First-principles data

## CH$_{2}$C(C)C(ads) → CH$_{2}$CC(ads) + C(ads) on Ru(0001)
r2SCAN+rVV10//rev-vdW-DF2 results
remark: not checked against measurements
reaction energy (each species adsorbed separately): -0.77 eV